Calculated properties

Crystal, Functional, Remark, Energy of reaction with all species adsorbed separately [eV]
surface reaction CCHC(C)CHO_ads → CCHC(C)CO_ads + H_ads on single-crystal Ru(101̄1), r2SCAN+rVV10//rev-vdW-DF2, not checked against measurements, 0.04
surface reaction CH₃C(CH₂)(CH₃)N_ads → CH₃C(CH₂)CH₃_ads + N_ads on single-crystal Mo(321), r2SCAN+rVV10//rev-vdW-DF2, not checked against measurements, -0.22